First-principles data

When the reactant complex of the gas-phase protolysis ReF6 + (CH3)3CNH2 → Re((CH3)3CNH)F5 + HF (doublet) is calculated with r2SCAN-D4//ωB97X-D3(BJ) (remark: not checked against measurements; strong spin-orbit coupling is left out), the enthalpy minus the summed enthalpies of the isolated reactants, all at 298 K is -72.7 kJ mol⁻¹.
We ran DFT-PBEsol on intermetallic Ni₃Sn₄ (space group C2/m) (Ni3Sn4-type structure, axes b < c < a, β = 105°, in shear on (100) along [010], other stresses relaxed) and found that its true shear stress at a shear strain of 1.4% is 0.77 GPa, its true shear stress at a shear strain of 3.5% is 1.93 GPa, its true shear stress at a shear strain of 7% is 3.81 GPa, its true shear stress at a shear strain of 10.5% is 5.51 GPa, its true shear stress at a shear strain of 14% is 7.01 GPa and its true shear stress at a shear strain of 17.5% is 8.27 GPa.
We ran DFT-r2SCAN on an O atom (bonded to 3 In and 1 Ga; 3.30 Å from the defect) at interstitial H (charge -1; as a hydroxyl; nearest metals Ga at 2.3 Å, Ga at 2.6 Å, In at 2.6 Å, Ga at 2.6 Å and In at 2.7 Å) in In-Ga-O in the amorphous phase (In:Ga at. ratio 1:1) (remark: such values missed their lab check; a learned potential made the glass; metals trap two of the electrons, and in HSE06 such forms are almost never as stable as charge +1; includes a lasting rearrangement of the glass) and found that its ¹⁷O QCC (C_Q) is 1.76 MHz and its quadrupolar asymmetry is 0.29.
When AcBbA BcCaB-stacked bilayer In₂S₃ (α-In₂Se₃ structure) with the tetrahedral sides facing each other (at -4% biaxial strain, sites lettered from the bottom, anions in capitals) is calculated with HSE06 on r2SCAN+rVV10 geometries (remark: not checked against measurements; a layer's own planes slip at some shifts, so it may keep its form only by symmetry), the average electrostatic potential at the top-layer atoms relative to the bottom-layer atoms is 3.3 mV.
When the reaction Co(acac)3* → Co(acac)2* + acac* on Co/Si-terminated CoSi(100) precovered with 14.1 Si per nm² (1.56 nm² cell, acac: acetylacetonate) is calculated with rev-vdW-DF2 (remark: this method missed its lab check on clean surfaces' barriers; the surface itself rearranges), the intrinsic activation energy of the surface step, from the adsorbed reactant is 0.16 eV.
We ran r2SCAN on HSE06 geometries on boron substituting for aluminum complexed with magnesium substituting for aluminum in wurtzite AlN (charge 0, spin 1/2, about Cs symmetry, nucleus: N with 4 Al at 1.88 to 1.89 Å, 2.9 Å from the atom with the most spin, mean of 2 alike) (remark: in a test radical the isotropic part was over 25% off the all-electron value) and found that its isotropic ¹⁴N hfcc is 4.55 MHz and its nitrogen-14 anisotropic hyperfine parameter (A∥ − a)/2 is 2.54 MHz.
We ran ωB97M-V//r2SCAN+rVV10 on the ligand transfer F* + AlCl(CH3)2 → Cl* + AlF(CH3)2, which hands Cl to a top Al atom (originally bonded to 5 F) on surface site with coordination number 5 on α-AlF₃(011̄2) (1.92 nm² cell) (remark: not checked against measurements) and found that its E(most strongly bound state found) − E(separated reactants) is -2.75 eV.
We ran binary-encounter-Bethe (BEB) theory on G0W0 levels//ωB97X-D3(BJ) on gaseous BCl3(SMe2) (name: trichloro(dimethyl sulfide)boron) (remark: this method missed its lab check) and found that its maximum total electron-impact ionization cross section is 22.3 Å².
When the activated complex in the gas-phase protolytic reaction between Sn(CH₃)₄ and CH₃CH₂OH that yields Sn(CH₃CH₂O)(CH₃)₃ and CH₄ (singlet path) is calculated with ωB97X-D3(BJ), the length of the developing hydrogen–carbon bond is 1.46 Å and the H–C Mayer bond order (forming bond) is 0.45.
We ran r2SCAN on HSE06 geometries on titanium substituting for magnesium complexed with a vacancy on the magnesium sublattice in periclase (MgO) (charge -1, spin 1/2, about Cs symmetry, nucleus: O with 6 Mg at 2.08 to 2.14 Å, 4.69 Å from the atom with the most spin, mean of 2 alike) and found that its eQV_zz/h at the ¹⁷O nucleus is 0.29 MHz and its N↑ − N↓ in the atom's Voronoi cell is 0.001 electrons.
We ran DFT-r2SCAN on an interstitial fluorine atom in molybdenum silicide MoSi₂ (space group I4/mmm) (another low site, F next to 1 Si and 2 Mo, 1.07 Å from the nearest ideal Si site) and found that its nearest F–Si separation is 1.71 Å and its nearest F–Mo separation is 2.11 Å.
When La- and H-doped o-HfO₂ (Pca2₁), La on 3.12% of cation sites and H on 1.56% of anion sites (stress-free, one quasi-random Hf31LaO63H cell, single domain, axis 1 the long one and 3 along the polarization as counted from fluorite) is calculated with DFT (LDA) (remark: not checked against measurements), the stress-form piezoelectric constant (e33) is -1.49 C/m2, the stress-form piezoelectric constant (e31) is -1.29 C/m2, the stress-form piezoelectric constant (e32) is -1.35 C/m2, the stress-form piezoelectric constant (e15) is -0.17 C/m2 and the stress-form piezoelectric constant (e24) is 0.67 C/m2.
We ran RPBE//r2SCAN+rVV10 on the reaction La* + 3 F* + 3 iPrOH(g) → La vacancy + La(OiPr)3(g) + 3 HF(g) at a top La atom (originally bonded to 9 F) on LaF₃ (0001) surface (1.33 nm² cell) (remark: r2SCAN+rVV10 missed its lab check on which materials etch) and found that its overall reaction energy per atom removed is 5.18 eV.
We ran optB88-vdW//rev-vdW-DF2 on the reaction CH3C(O)2CHC(CH3)O* + O* → CH3C(O)2CHC(CH2)O* + OH* on Rh(100) (remark: not checked against measurements) and found that its ΔE_r (each adsorbed species calculated separately) is -0.55 eV.
We ran PBEsol on HSE06 geometries on a Si dangling bond (backed by two Si and one Ge) (charge -1; 0.6 Å into the Si0.75Ge0.25 from the interface; nearest its centre are Si at 0.0 Å, Si at 2.4 Å and Si at 2.4 Å) in a stack of nitrided SiO₂ on Si₀.₇₅Ge₀.₂₅(110) pseudomorphically strained to Si (remark: atoms' shifts narrowly missed their lab check; one small model of the interface) and found that its defect-induced initial-state Si 2p core-level shift for one atom 0.0 Å from the defect center is -1.00 eV, its defect-induced Si 2p core-level binding energy shift (initial-state approximation, mean of 2 atoms at 2.4 Å from the defect centre) is -0.52 eV, its defect-induced initial-state Ge 2p core-level shift for one atom 2.4 Å from the defect center is -0.50 eV, its defect-induced initial-state O 1s core-level shift for one atom 3.2 Å from the defect center is -0.44 eV, its defect-induced initial-state O 1s core-level shift for one atom 3.4 Å from the defect center is -0.46 eV and its defect-induced initial-state O 1s core-level shift for one atom 3.5 Å from the defect center is -0.34 eV.
When diffusion of interstitial fluorine in Hf (space group P6₃/mmc) is calculated with RPBE on rescaled r2SCAN geometries (remark: not checked against measurements), the migration barrier for 3D diffusion without ZPE correction is 1.21 eV and the ZPE-corrected 3D migration barrier (ZPE from r2SCAN) is 1.21 eV.
We ran r2SCAN+rVV10 on the band of the bend of OH bonded to Hf and Zr (the higher in wavenumber of 2 such; one mode per cell) at the reacting site after the step Hf-O-H* + Zr(NMe2)4 → Hf-O-Zr(NMe2)3* + HNMe2 (earlier: HfCl4 binds at O-H and loses Cl as HCl, then H2O replaces the grafted group's Cl with OH, releasing HCl (three times)) on Q³ α-cristobalite SiO₂(101) surface (4.9 SiOH nm⁻²) (1.6 nm² cell) (remark: such values missed their lab check in r2SCAN+rVV10; the product may have lower forms) and found that its harmonic frequency ω is 663 cm⁻¹ and its harmonic vibrational frequency upon H-to-D isotopic substitution is 483 cm⁻¹.
We ran rev-vdW-DF2 on Ni(CH2CHCH2)Cp adsorbed on Si-terminated NiSi2(111) precovered with 2.6 N(CH3)2 per nm² (1.15 nm² cell) (remark: this method missed its lab check on clean surfaces) and found that its formation energy with respect to gas-phase allyl(cyclopentadienyl)nickel is -1.27 eV and its ΔE_ads relative to the clean surface (positive = weaker adsorption) is 0.45 eV.
When gaseous BCl(OiPr) (name: chloro(isopropoxo)boron) is calculated with binary-encounter-Bethe (BEB) theory on G0W0 levels//ωB97X-D3(BJ) (remark: not checked against measurements), the incident electron energy at maximum ionization cross section is 76 eV.
We ran DFT-r2SCAN on vacancy-mediated gold diffusion in molybdenum silicide Mo₃Si (space group Pm3̄n) (on Mo's site, paired with a vacancy of Mo) and found that its Bader charge on Au at the saddle point is -0.97 e, its μ(Au) at the transition state is 0 μ_B, its relaxation volume at the saddle point is 0.9 Å³, its minimum Au-Si distance at the transition state is 2.51 Å and its minimum Au-Mo distance at the transition state is 2.61 Å.
We ran PBEsol ΔSCF on r2SCAN+rVV10 geometries on a Si atom (bonded to 4 Br, and to O of the surface) of intact adsorbed SiBr4 on Ru(0001), with a quarter layer of O in hcp hollows (2×2) (coverage 0.99 per nm²) (remark: its lab check passed, but had no case like this; at best metastable, as a reacted form is lower) and found that its Si 2p3/2 core-level binding energy relative to E_F (calibrated against one experimental peak) is 102.01 eV.
When the reaction HCN* → CN* + H* on Al/Ru-terminated RuAl(110) is calculated with rev-vdW-DF2, the transition-state C–H bond length for the bond being broken is 1.40 Å, the absolute value of the transition-state imaginary frequency, frozen slab is 602 cm⁻¹, the q_Bader(ads) at the TS is -0.99 e and the ΔZPE‡ (forward) is -0.16 eV.
We ran DFT-r2SCAN on zinc substituting for carbon in vanadium aluminum carbide V₂AlC (space group P6₃/mmc) (remark: not checked against measurements) and found that its heat of solution of zinc (references: bulk Zn, diamond-phase carbon) is 5.97 eV.
When a Zn atom (bonded to 5 O; 2.50 Å from the defect) at interstitial H (charge -1; as a hydroxyl; nearest metals Zn at 2.4 Å, Zn at 2.5 Å, In at 2.7 Å, In at 2.9 Å and In at 3.0 Å) in amorphous mixed oxide of indium, gallium and zinc in the atomic proportions 2:1:2 is calculated with LAK on r2SCAN geometries (remark: such values missed their lab check; a learned potential made the glass; it may ionize in a larger cell; metals trap two of the electrons, and in HSE06 such forms are almost never as stable as charge +1; includes a lasting rearrangement of the glass), the zinc-67 quadrupolar coupling C_Q is 21.1 MHz.